We ran HSE06 (relaxed in HSE06) + transition-state theory with r2SCAN prefactors on missing oxygen atom in an amorphous InGaZnO$_{4}$ network quenched at 270 K/ps (168-atom supercell, sample 2) (remark: a learned potential made the glass; not checked against measurements; corrected for the glass's own relaxation) and found that its log10 of the defect's diffusivity in cm²/s (at 100 °C, Fermi level at the conduction band minimum, with trapping at charge 0) is -20.5, its log10 of the defect's diffusivity in cm²/s (at 200 °C, Fermi level at the conduction band minimum, with trapping at charge 0) is -15.8, its log10 of the defect's diffusivity in cm²/s (at 300 °C, Fermi level at the conduction band minimum, with trapping at charge 0) is -12.9 and its log10 of the defect's diffusivity in cm²/s (at 400 °C, Fermi level at the conduction band minimum, with trapping at charge 0) is -11.1.